DFT results

formula & space group & case & method & remark & result \\
\hline
zinc-blende boron nitride & - & nitrogen vacancy, μ$_{tot}$(q = 0) = 1 μB, μ$_{tot}$(q = -1) = 0 μB & HISS & a lower electronic state was found; from an extrapolated curve; such barriers missed their lab check, and real ones can be far lower & hole capture barrier E$_b$ (classical, CCD, initial charge state q = -1) 2.37 eV \\
diamond (carbon) & - & sodium at a substitutional site, μ$_{tot}$(q = -2) = 1 μB, μ$_{tot}$(q = -3) = 0 μB & DFT-r2SCAN & an unsure charge correction; the carrier changes its orbital on the way; such barriers missed their lab check, and real ones can be far lower & classical electron trapping barrier from configuration-coordinate potential energy curves, defect charge -2 before capture 0.00 eV \\
wurtzite GaN & P63mc & Mg on Ga's site next to a vacancy of Ga, net spin 2 μB at charge 0 and 3 μB at charge -1, in a metastable form at charge 0 & DFT-HSE06 & may be a broken-symmetry spin state; the spin is unsure; the carrier changes its orbital on the way; from an extrapolated curve; such barriers missed their lab check, and real ones can be far lower & hole capture barrier E$_b$ (classical, CCD, initial charge state q = -1) 0.14 eV \\
monoclinic hafnia & P2$_1$/c & complex of aluminum replacing hafnium and aluminum replacing hafnium, total spin moment of 0 μB in the 0 charge state and 1 μB in the -1 charge state, with a metastable structure in the -1 charge state & DFT-r2SCAN & one charge is never the lowest (negative U); from an extrapolated curve; such barriers missed their lab check, and real ones can be far lower & classical electron trapping barrier from configuration-coordinate potential energy curves, defect charge 0 before capture 0.03 eV; activation barrier for capture of an electron at charge 0, Marcus model 0.01 eV \\
alpha-aluminum oxide & - & complex of silicon replacing aluminum and hydrogen at an interstitial site, μ$_{tot}$(q = +2) = 0 μB, μ$_{tot}$(q = +1) = 1 μB & DFT-HSE06 & it has rearranged away from the named sites; one charge is never the lowest (negative U); the pair isn't bound at some charges; one vibration describes it poorly; from an extrapolated curve; such barriers missed their lab check, and real ones can be far lower & classical electron trapping barrier from configuration-coordinate potential energy curves, defect charge +2 before capture 0.42 eV; activation barrier for capture of an electron at charge +2, Marcus model 0.23 eV \\
α-quartz germania & - & hydrogen at an interstitial site, μ$_{tot}$(q = 0) = 1 μB, μ$_{tot}$(q = -1) = 0 μB & HISS & one charge is never the lowest (negative U); one vibration describes it poorly; such barriers missed their lab check, and real ones can be far lower & classical electron trapping barrier from configuration-coordinate potential energy curves, defect charge 0 before capture 0.05 eV; activation barrier for capture of an electron at charge 0, Marcus model 0.07 eV; hole capture barrier E$_b$ (classical, CCD, initial charge state q = -1) 1.61 eV; E$_b$ (Marcus), hole capture, q = -1 0.74 eV \\
zinc-blende GaAs & F-43m & Pd on Ga's site, net spin 2 μB at charge +1 and 3 μB at charge 0 & DFT-HSE06 & the spin is unsure; from an extrapolated curve; such barriers missed their lab check, and real ones can be far lower & hole capture barrier E$_b$ (classical, CCD, initial charge state q = 0) 0.00 eV \\
rutile SnO2 & P42/mnm & Cr on Sn's site, net spin 2 μB at charge 0 and 3 μB at charge -1 & DD-r2SCAN & from an extrapolated curve; such barriers missed their lab check, and real ones can be far lower & hole capture barrier E$_b$ (classical, CCD, initial charge state q = -1) 0.28 eV \\
ordered Hf$_{0.5}$Zr$_{0.5}$O$_2$ & Pc & nitrogen at an interstitial site, total spin moment of 0 μB in the +3 charge state and 1 μB in the +2 charge state, with a metastable structure in the +3 charge state & DFT-HSE06 & the host also self-traps holes; such barriers missed their lab check, and real ones can be far lower & hole capture barrier E$_b$ (classical, CCD, initial charge state q = +2) 0.02 eV; E$_b$ (Marcus), hole capture, q = +2 0.02 eV \\
β-gallium(III) oxide & - & interstitial oxygen, total spin moment of 1 μB in the -1 charge state and 0 μB in the -2 charge state, with a metastable structure in the -2 charge state & DD-r2SCAN & one charge is never the lowest (negative U); one vibration describes it poorly; such barriers missed their lab check, and real ones can be far lower & classical electron trapping barrier from configuration-coordinate potential energy curves, defect charge -1 before capture 0.11 eV; activation barrier for capture of an electron at charge -1, Marcus model 0.04 eV \\
monoclinic ZrO2 & P21/c & Ir on Zr's site, net spin 1 μB at charge -4 and 0 μB at charge -5 & DFT-r2SCAN & it has rearranged away from the named sites; one charge is never the lowest (negative U); such barriers missed their lab check, and real ones can be far lower & classical electron trapping barrier from configuration-coordinate potential energy curves, defect charge -4 before capture 0.03 eV; activation barrier for capture of an electron at charge -4, Marcus model 0.03 eV \\
hexagonal lanthana & - & nitrogen replacing oxygen, total spin moment of 1 μB in the +6 charge state and 0 μB in the +5 charge state, with a metastable structure in the +5 charge state & DFT-HSE06 & it has rearranged away from the named sites; one charge is never the lowest (negative U); an unsure charge correction; the host also self-traps holes; such barriers missed their lab check, and real ones can be far lower & hole capture barrier E$_b$ (classical, CCD, initial charge state q = +5) 0.13 eV \\
zinc-blende indium(III) phosphide & - & germanium replacing phosphorus, μ$_{tot}$(q = 0) = 1 μB, μ$_{tot}$(q = -1) = 0 μB & DFT-r2SCAN & such barriers missed their lab check, and real ones can be far lower & classical electron trapping barrier from configuration-coordinate potential energy curves, defect charge 0 before capture 0.59 eV \\
diamond cubic Si & Fd-3m & Sn on Si's site next to interstitial F, net spin 0 μB at charge +1 and 1 μB at charge 0, in a metastable form at charge +1 & DFT-HSE06 & it has rearranged away from the named sites; one charge is never the lowest (negative U); the pair isn't bound at some charges; from an extrapolated curve; such barriers missed their lab check, and real ones can be far lower & classical electron trapping barrier from configuration-coordinate potential energy curves, defect charge +1 before capture 0.02 eV; activation barrier for capture of an electron at charge +1, Marcus model 0.00 eV; E$_b$ (Marcus), hole capture, q = 0 1.69 eV \\
wurtzite zinc(II) oxide & P6$_3$mc & osmium replacing zinc, μ$_{tot}$(q = +3) = 1 μB, μ$_{tot}$(q = +2) = 0 μB & DFT-r2SCAN & the carrier changes its orbital on the way; from an extrapolated curve; such barriers missed their lab check, and real ones can be far lower & classical electron trapping barrier from configuration-coordinate potential energy curves, defect charge +3 before capture 0.02 eV \\
beta-Si3N4 & P63/m & Al on Si's site next to C on Si's site, net spin 0 μB at charge -1 and 1 μB at charge -2 & DFT-r2SCAN & the pair isn't bound at some charges; such barriers missed their lab check, and real ones can be far lower & classical electron trapping barrier from configuration-coordinate potential energy curves, defect charge -1 before capture 0.16 eV \\
rutile titania & - & copper replacing titanium, μ$_{tot}$(q = -2) = 1 μB, μ$_{tot}$(q = -3) = 0 μB & HISS & the carrier changes its orbital on the way; depends on the cell's size; the host also self-traps holes; from an extrapolated curve; such barriers missed their lab check, and real ones can be far lower & hole capture barrier E$_b$ (classical, CCD, initial charge state q = -3) 1.82 eV \\
α-quartz silicon dioxide & - & complex of carbon replacing silicon and fluorine replacing oxygen, total spin moment of 1 μB in the 0 charge state and 0 μB in the -1 charge state, with a metastable structure in the -1 charge state & HISS & it has rearranged away from the named sites; such barriers missed their lab check, and real ones can be far lower & classical electron trapping barrier from configuration-coordinate potential energy curves, defect charge 0 before capture 0.02 eV; activation barrier for capture of an electron at charge 0, Marcus model 0.02 eV \\
4H-SiC & P63mc & C on Si's site next to F on C's site, on the hexagonal site of Si and the quasi-cubic site of C, net spin 0 μB at charge +1 and 1 μB at charge 0 & HISS & may be a broken-symmetry spin state; the carrier changes its orbital on the way; one vibration describes it poorly; from an extrapolated curve; such barriers missed their lab check, and real ones can be far lower & hole capture barrier E$_b$ (classical, CCD, initial charge state q = 0) 0.38 eV \\
bixbyite yttria & - & antimony replacing yttrium, at the Y site with 6 O neighbors (average distance 2.28 Å), spin moment 0 μB in the +2 charge state and 1 μB in the +1 charge state & DD-r2SCAN & one charge is never the lowest (negative U); the host also self-traps holes; such barriers missed their lab check, and real ones can be far lower & hole capture barrier E$_b$ (classical, CCD, initial charge state q = +1) 0.97 eV; E$_b$ (Marcus), hole capture, q = +1 1.23 eV \\
IGZO & P2/m & complex of interstitial oxygen and interstitial oxygen, no cation disorder, net spin moment 0 μB in charge state 0 and 1 μB in charge state -1, charge state 0 being a metastable configuration & DFT-HSE06 & a lower electronic state was found; it has rearranged away from the named sites; one charge is never the lowest (negative U); the pair isn't bound at some charges; one vibration describes it poorly; from an extrapolated curve; such barriers missed their lab check, and real ones can be far lower & classical electron trapping barrier from configuration-coordinate potential energy curves, defect charge 0 before capture 1.04 eV; activation barrier for capture of an electron at charge 0, Marcus model 0.53 eV; E$_b$ (Marcus), hole capture, q = -1 0.10 eV \\
rhombohedral LAO & - & oxygen vacancy, μ$_{tot}$(q = +1) = 1 μB, μ$_{tot}$(q = 0) = 0 μB & DFT-r2SCAN & such barriers missed their lab check, and real ones can be far lower & classical electron trapping barrier from configuration-coordinate potential energy curves, defect charge +1 before capture 0.03 eV; activation barrier for capture of an electron at charge +1, Marcus model 0.02 eV; hole capture barrier E$_b$ (classical, CCD, initial charge state q = 0) 1.18 eV; E$_b$ (Marcus), hole capture, q = 0 1.29 eV \\
cubic Sc2O3 & Ia-3 & N on O's site, net spin 1 μB at charge +4 and 2 μB at charge +3, in a metastable form at charge +3 & DFT-HSE06 & it has rearranged away from the named sites; one charge is never the lowest (negative U); a lower electronic state was found; from an extrapolated curve; such barriers missed their lab check, and real ones can be far lower & classical electron trapping barrier from configuration-coordinate potential energy curves, defect charge +4 before capture 0.41 eV \\
bixbyite In2O3 & Ia-3 & Na on In's site, on the In site with 6 O neighbours at a mean 2.18 Å, net spin 1 μB at charge -1 and 0 μB at charge -2 & DFT-r2SCAN & one charge is never the lowest (negative U); such barriers missed their lab check, and real ones can be far lower & classical electron trapping barrier from configuration-coordinate potential energy curves, defect charge -1 before capture 0.33 eV \\